amorphous SiO2 with a surface OH density of 4.1 nm⁻², band of the symmetric C-H stretch of CH3 bonded to O (the lower in wavenumber of 2 such; one mode per cell) at the reacting site after the step O-H* + O-Hf(OMe)3* → (O)2Hf(OMe)2* + MeOH (earlier: Hf(OMe)4 monomer binds at O-H and loses OMe as MeOH), simulation cell of 1.5 nm² / GGA-PBEsol (remark: one small patch, and a learned potential made the glass; the product may have lower forms) / mean bond length ⟨r⟩ of the stretching bonds 1.114 Å